DFT results

At the r2SCAN+rVV10 level, neutral antisite chlorine on the bromine sublattice (site 2 of 3) in OsClBr3 [Cc] (30 atoms per supercell) shows a net spin moment of the cell of 12 μB and a largest spin moment on one atom of 1.188 μB.

At the PBEsol level, copper at the silicon position in spinel Mg2SiO4 (sublattice concentration 1/8) shows a net spin moment of the cell of 2.994 μB and a largest spin moment on one atom of 1.005 μB.

According to r²SCAN, neutral antisite carbon on the nitrogen sublattice in a sheet of CuC4N2H4Cl2 (26 atoms per supercell) has a net spin moment of the cell of 1 μB and a largest spin moment on one atom of 0.601 μB.

According to PBEsol, Lu substituting for Ta in Ba2LaTaO6 [R-3] (1 in 4) (remark: doubtful: the moment doesn't fit the electron count, so bands are partly filled on this k-mesh) has a net spin moment of the cell of 1 μB and a largest spin moment on one atom of 0.155 μB.

At the HSE06 level, copper at the nickel position in NiCo3BaO8 [R-3m] (sublattice concentration 1/4) shows a net spin moment of the cell of 7 μB and a largest spin moment on one atom of 1.049 μB.

According to PBEsol, neutral antisite yttrium on the zinc sublattice in ZnFeY2C [P4/mmm] (30 atoms per supercell) (remark: doubtful) has a net spin moment of the cell of 0.296 μB.

At the LDA level, a neutral Mg-on-Mo antisite in MgMoF5 [C2/c] (28-atom cell) (remark: not the ground state) shows a net spin moment of the cell of 8 μB and a largest spin moment on one atom of 1.828 μB.

According to SCAN+rVV10, neutral antisite chromium on the thallium sublattice in PbCr2Tl2O8 [R-3m] (26 atoms per supercell) has a net spin moment of the cell of 5 μB and a largest spin moment on one atom of 2.817 μB.

At the r2SCAN+rVV10 level, iron at the cobalt position in CoSr2O2Cl2 [I4/mmm] (sublattice concentration 1/5) shows a net spin moment of the cell of 14.88 μB and a largest spin moment on one atom of 3.515 μB.

According to PBEsol, tungsten at the silicon position in akimotoite (MgSiO3) (sublattice concentration 1/8) has a net spin moment of the cell of 2 μB.

At the LDA level, Sb substituting for Mg in MgO2 [Pa-3] (1 in 16) shows a net spin moment of the cell of 1 μB and a largest spin moment on one atom of 0.089 μB.

According to LDA, a neutral Al vacancy (site 3 of 3) in GaAl4B3P8 [Cm] (32-atom cell) (remark: doubtful: the cell, or its vacuum, may be too small for this result) has a net spin moment of the cell of 0.324 μB and a largest spin moment on one atom of 0.069 μB.

At the HISS level, a neutral sulfur monovacancy (site 6 of 8) in MoNb2ZrS8 [P3m1] (36 atoms per supercell) shows a net spin moment of the cell of 7.876 μB and a largest spin moment on one atom of 0.655 μB.

According to r2SCAN+rVV10, zinc at the aluminum position in YAB (Al3YB4O12) (sublattice concentration 1/6) has a net spin moment of the cell of 1 μB and a largest spin moment on one atom of 0.132 μB.

According to r²SCAN, nitrogen at the silicon position (site 2 of 4) in SnSi2 [P2/m] (sublattice concentration 1/16) (remark: doubtful: the moment doesn't fit the electron count, so bands are partly filled on this k-mesh) has a net spin moment of the cell of 0.695 μB and a largest spin moment on one atom of 0.221 μB.

At the PBEsol level, rhodium at the magnesium position in MgCN2 [R-3m] (sublattice concentration 1/16) shows a net spin moment of the cell of 1 μB and a largest spin moment on one atom of 0.533 μB.

At the r2SCANh level, vanadium at the cadmium position in Cd2GeAs4 [Pnma] (sublattice concentration 1/8) shows a net spin moment of the cell of 3 μB and a largest spin moment on one atom of 2.574 μB.

According to mBJ, manganese at the tin position in rock-salt SnSe [Fm-3m] (sublattice concentration 1/16) has a net spin moment of the cell of 5 μB and a largest spin moment on one atom of 4.282 μB.

At the PBEsol level, a neutral arsenic monovacancy in TiBaAs2O8 [P-3] (36 atoms per supercell) shows a net spin moment of the cell of 1 μB and a largest spin moment on one atom of 0.301 μB.

At the MS1 level, a neutral interstitial nitrogen atom in Al7Cr [Fm-3m] (32 atoms per supercell) (remark: doubtful) shows a net spin moment of the cell of 13.36 μB.

At the r²SCAN level, Se substituting for Cu in chalcopyrite CuGaTe2 [I-42d] (1 in 16) shows a net spin moment of the cell of 1 μB and a largest spin moment on one atom of 0.331 μB.

According to rVV10, erbium at the bismuth position in skippenite (Bi2Se2Te) [R-3m] (sublattice concentration 1/14) has a net spin moment of the cell of 2.99 μB and a largest spin moment on one atom of 2.703 μB.

At the PBEsol level, a neutral chlorine monovacancy in Pd2OCl2 [I4_1/amd] (30 atoms per supercell) (remark: doubtful: the moment doesn't fit the electron count, so bands are partly filled on this k-mesh) shows a net spin moment of the cell of 0.555 μB and a largest spin moment on one atom of 0.104 μB.

According to r2SCAN+D3(BJ)-ATM, cadmium at the aluminum position in AlZnAsS [R3m] (sublattice concentration 1/16) (remark: doubtful: the moment doesn't fit the electron count, so bands are partly filled on this k-mesh) has a net spin moment of the cell of 0.500 μB and a largest spin moment on one atom of 0.050 μB.